DFT (r2SCAN) run on EuIrSn2 (space group Cmcm, orthorhombic), Ir-193 Moessbauer spectrometry finished: quadrupole splitting ΔE_Q of Ir = -1.69 mm/s, iridium electric field gradient (V_zz) = -9.76 ×10²¹ V/m², electric field gradient asymmetry η at the iridium nucleus = 0.89
DFT (r2SCAN) run on Gd2AuAl6Si4 (space group R-3m, rhombohedral), Au-197 Moessbauer spectrometry finished: quadrupole splitting ΔE_Q of Au = 0.82 mm/s, gold electric field gradient (V_zz) = 7.75 ×10²¹ V/m², electric field gradient asymmetry η at the gold nucleus = 0.00
r²SCAN+rVV10 run on Mg(0001) on Si3N4(10−10) (α-silicon nitride structure) (remark: this method failed its lab check) finished: W_sep = 1.98 J/m2, adhesion energy W_ad (capped at twice the metal's surface energy) = 1.33 J/m2, equilibrium wetting angle θ_eq = 0 °
r²SCAN+SOC run on EuCuTeF (space group P4/nmm) finished: orbital moment of Eu for c-axis magnetisation = -0.017 μ_B, orbital contribution to the Eu magnetic moment with spins oriented along the a axis = -0.016 μ_B
DFT (r2SCAN) run on BaMg2IrAl (space group P4/mmm, tetragonal) finished: ρ × λ (worst axis) = 48.5 ×10⁻¹⁶ Ω m²
DFT (r2SCAN) run on ZrAuIn2 (space group P4/mmm, tetragonal) finished: gold electric field gradient (V_zz) = 18.3 ×10²¹ V/m², electric field gradient asymmetry η at the gold nucleus = 0.00
DFT (r2SCAN) run on CaIr2Zn5 (space group Immm, orthorhombic) finished: magnitude of the Ir quadrupole coupling constant = 116 MHz, frequency of the uppermost Ir NQR line = 59.3 MHz
r²SCAN shifted to the HSE06 gap run on Sr6Rh5O15 (space group R32, rhombohedral) finished: refractive index n (λ = 589 nm) = 2.51
DFT (r2SCAN) run on SrB2O4 (space group Pbcn, orthorhombic), at T = 300 K finished: 4ph percentage of the scattering rate of heat-carrying modes = 13, tunnelling contribution as a percentage of thermal conductivity = 5
DFT (r2SCAN) run on Cs3OsH7 (space group Fmm2) finished: osmium electric field gradient (V_zz) = -13.8 ×10²¹ V/m², electric field gradient asymmetry η at the osmium nucleus = 0.10, magnitude of the Os quadrupole coupling constant = 287 MHz, frequency of the uppermost Os NQR line = 144 MHz
DFT (r2SCAN) run on FeCo2Ir (space group P4/mmm, tetragonal), Ir-193 Moessbauer spectrometry finished: quadrupole splitting ΔE_Q of Ir = 0.46 mm/s, iridium electric field gradient (V_zz) = 2.97 ×10²¹ V/m², electric field gradient asymmetry η at the iridium nucleus = 0.00
PBE0 run on monoclinic perovskite BiMnO3 (space group C2/c, monoclinic) finished: V/N = 12 A^3/atom
DFT (r2SCAN) run on Ca2RhPt3Sn4 (space group P-4m2, tetragonal) finished: rhodium electric field gradient (V_zz) = -1.27 ×10²¹ V/m², electric field gradient asymmetry η at the rhodium nucleus = 0.00
DFT (r2SCAN) run on Ca6PtZn5 (space group Cmmm, orthorhombic) finished: platinum electric field gradient (V_zz) = -1.92 ×10²¹ V/m², electric field gradient asymmetry η at the platinum nucleus = 0.93
HSE06+SOC run on Zn2TiO4 (space group Fd-3m, cubic), negative charge carriers (e⁻) finished: maximum power factor per unit relaxation time (PF/τ) at 300 K = 29 ×10¹⁰ W/(m K² s), maximum power factor per unit relaxation time (PF/τ) at 600 K = 39 ×10¹⁰ W/(m K² s), maximum power factor per unit relaxation time (PF/τ) at 900 K = 38 ×10¹⁰ W/(m K² s)
r²SCAN+SOC run on VCrCo2 (space group P4/mmm, tetragonal) finished: orbital moment of Cr for c-axis magnetisation = -0.005 μ_B, orbital contribution to the Cr magnetic moment with spins oriented along the a axis = -0.004 μ_B